DFT results

According to r²SCAN+rVV10, Ca4PI5 (C2/m) has a m*_DOS (electrons) of 1.3 mₑ, an effective conduction band density of states (300 K) of 3.8e+19 cm⁻³, an E_CB2 − E_CB1 of 0.34 eV, a hole eff. mass of 1.2 mₑ, a m_h* (DOS) of 2.1 mₑ and an effective density of states in the valence band at 300 K of 7.9e+19 cm⁻³.
According to r2SCAN, AgAlSiO4 (R3c) has a m*_DOS (electrons) of 0.63 mₑ, an effective conduction band density of states (300 K) of 1.3e+19 cm⁻³, an E_CB2 − E_CB1 of 1.29 eV, a hole eff. mass of 8.3 mₑ, a m_h* (DOS) of 11 mₑ and an effective density of states in the valence band at 300 K of 8.6e+20 cm⁻³.
According to r²SCAN+U, Rb2Li2CoO4 (P-1) has a m*_DOS (electrons) of 26 mₑ, an effective conduction band density of states (300 K) of 3.2e+21 cm⁻³, an energy distance to the next-lowest conduction band with the same spin orientation of 0.06 eV, a hole eff. mass of 10 mₑ, a m_h* (DOS) of 12 mₑ and an effective density of states in the valence band at 300 K of 1.1e+21 cm⁻³.
According to r²SCAN+rVV10, C7H5NO5Sr (P-1) has a m*_DOS (electrons) of 9.8 mₑ, an effective conduction band density of states (300 K) of 7.7e+20 cm⁻³, an E_CB2 − E_CB1 of 0.08 eV, a hole eff. mass of 8.4 mₑ, a m_h* (DOS) of 8.9 mₑ and an effective density of states in the valence band at 300 K of 6.7e+20 cm⁻³.
According to r2SCAN, CsAgIrF6 (C2) has a m*_DOS (electrons) of 25 mₑ, an effective conduction band density of states (300 K) of 3.1e+21 cm⁻³, an energy distance to the next-lowest conduction band with the same spin orientation of 2.62 eV, an energy of the opposite-spin conduction band minimum above the CBM of 2.58 eV, a hole eff. mass of 26 mₑ and a m_h* (DOS) of 15 mₑ.
At the r²SCAN+rVV10 level, C2H3F2NO (P21/c) shows a m*_DOS (electrons) of 2.1 mₑ, an effective conduction band density of states (300 K) of 7.6e+19 cm⁻³, an E_CB2 − E_CB1 of 0.00 eV, a hole eff. mass of 17 mₑ, a m_h* (DOS) of 18 mₑ and an effective density of states in the valence band at 300 K of 1.9e+21 cm⁻³.
At the r²SCAN+rVV10 level, BaAl2Te4 (Cccm) shows a m*_DOS (electrons) of 0.33 mₑ, an effective conduction band density of states (300 K) of 4.8e+18 cm⁻³, an E_CB2 − E_CB1 of 1.01 eV, a hole eff. mass of 0.84 mₑ, a m_h* (DOS) of 2.4 mₑ and an effective density of states in the valence band at 300 K of 9.5e+19 cm⁻³.
At the r²SCAN+rVV10 level, ZnAl2Te4 (P-42m) shows a m*_DOS (electrons) of 0.49 mₑ, an effective conduction band density of states (300 K) of 8.7e+18 cm⁻³, an E_CB2 − E_CB1 of 0.00 eV, a hole eff. mass of 0.61 mₑ, a m_h* (DOS) of 2.7 mₑ and an effective density of states in the valence band at 300 K of 1.1e+20 cm⁻³.